DFT results

[vdW-DF2] cubic LiCu₃ in No. 221, sheared by +2.4% between the [110] and [001] axes (remark: doubtful): mean Fermi speed = 7.756 10⁵ m/s
[DFT-PBEsol] rhombohedral Ge₂Si₂C in No. 160, (0001)-plane biaxial strain: +1.2%: density of states within about 0.2 eV of the Fermi energy = 0.142 states/eV per atom, energy relative to the unstrained structure = 2.380 meV/atom, ⟨σ_∥⟩ (tension positive) = 1.986 GPa
[AM05] monoclinic TiRhCu in No. 15, (010)-plane biaxial strain: +3%: density of states within about 0.2 eV of the Fermi energy = 0.545 states/eV per atom
[PET-MAD-S 1.6 (machine-learned potential)] Mg4CuGa in I422, +3% biaxial strain in the (100) plane, other dimensions held (remark: without LO-TO splitting): top zone-centre optical mode = 248 cm^-1
[PET-OMat-S (machine-learned potential)] cubic Cu₃RhAl₄ in No. 229: atomic volume = 13.3 Å³/atom
[GLLB-SC] rhombohedral Pb₂SBr₂ in No. 166: average electron effective mass = 0.36 m₀
[DFT-HSE06] Au2As in Fm-3m: atomic volume = 20.2 Å³/atom
[DFT-HSE06] TaMoW2 in Fm-3m (remark: without LO-TO splitting): top zone-centre optical mode = 230 cm^-1